In experiments on unstrained InP (cubic (-43m), F-43m), the band gap is 1.35 eV. At the PBEsol level, zinc-blende InP (F-43m) (+5.4% shear strain between [001] and [110]) shows a calculated lowest direct band-gap energy E_dir of 0.360 eV.
At the MS2 level, AgHgInS3 (Cm) (remark: doubtful: the gap is so narrow that the bands may be crossed or inverted) shows a calculated lowest direct band-gap energy E_dir of 0.084 eV.